With PBEsol ΔSCF on r²SCAN+rVV10 geometries, we obtain for a surface Ge atom (bonded to 3 Ge, and to In of the adsorbate; 0.1 Å above the adsorbate-free surface's top heavy atom) beside the adsorbed product of the step Ge-H* + InMe3 → Ge-InMe2* + CH4 on Ge(100)-(2×1):H with H–Ge–Ge–H dimers (surface coverage 0.78 nm⁻²) (remark: its lab check passed, but had no case like this; a 3p hole stands in for the 3d one; the product may have lower forms) a Ge 3d5/2 core ionization energy (relative to the vacuum level of the surface with no adsorbate, calibrated using one experimental peak) of 33.52 eV and a binding energy offset of the germanium 3d5/2 photoemission peak from the substrate's own peak of -0.19 eV.